When cubic LuPtCu4 (space group F-43m) is calculated with PBEsol, the volume is 13.7 Å3/atom.
We ran CHGNet 0.3.0 (machine-learned potential) on tetragonal BaAl2HfO6 (space group P4/mmm) (at 5 GPa) and found that its volume is 10.4 Å3/atom.
When trigonal In2AlP2As (space group P3m1) is calculated with GFN1-xTB (tight binding), the volume is 24.6 Å3/atom.
We ran PBE on FeIn2S4 (space group Fd-3m) and found that its volume is 22.1 Å3/atom.